compound	space group	system	functional	result
tantalum tungsten nitride (Ta2WN3)	P-6, no. 174	on the lattice of Ta2NbN3	r2SCAN	resistivity times mean free path, ρλ (along c) 18.29 10⁻¹⁶ Ω m²
B32 AlLi	-	+3% uniaxial strain along [111], other dimensions held	PW91	resistivity times mean free path, ρλ (along c) 25.66 10⁻¹⁶ Ω m²; energy relative to the unstrained cell 4.524 meV/atom; uniaxial stress, positive in tension 3.049 GPa
hcp Re	-	at 2.5 GPa	PBEsol	resistivity times mean free path, ρλ (along c) 4.449 10⁻¹⁶ Ω m²
tantalum niobium nitride (Ta2NbN3)	P-6, no. 174	-	PBEsol	resistivity times mean free path, ρλ (along c) 35.74 10⁻¹⁶ Ω m²; Poisson's ratio (Hill average) 0.252; longitudinal speed of sound in a polycrystal 6.825 km/s; transverse speed of sound in a polycrystal 3.930 km/s; elastic Debye temperature 580.0 K
B11 TiAg	P4/nmm	+1.5% biaxial strain in the (001) plane	r2SCAN	resistivity times mean free path, ρλ (along c) 30.31 10⁻¹⁶ Ω m²; mean in-plane stress, positive in tension 2.190 GPa
ruthenium oxide (RuO2)	P42/mnm, no. 136	-	PBEsol	resistivity times mean free path, ρλ (along c) 10.81 10⁻¹⁶ Ω m²
LaSi2Ge2	P-3m1, no. 164	on the lattice of LaAl2Ge2	r2SCAN	resistivity times mean free path, ρλ (along c) 13.18 10⁻¹⁶ Ω m²
intermetallic Ti2AlCu	P4mm, no. 99	on the lattice of Ti2RuCu	PBEsol	resistivity times mean free path, ρλ (along c) 12.97 10⁻¹⁶ Ω m²
Pt2Ga3	P-3m1	on the lattice of Pt2Cu3	PBEsol	resistivity times mean free path, ρλ (along c) 21.61 10⁻¹⁶ Ω m²
lutetium gold germanide (LuAuGe)	P63mc, no. 186	at 12 GPa	PBEsol	resistivity times mean free path, ρλ (along c) 80.10 10⁻¹⁶ Ω m²
intermetallic LiAg	P4/mmm, no. 123	1 + 1 superlattice	r2SCAN	resistivity times mean free path, ρλ (along c) 9.910 10⁻¹⁶ Ω m²
BaSi2	R-3m	-	r2SCAN	resistivity times mean free path, ρλ (along c) 49.14 10⁻¹⁶ Ω m²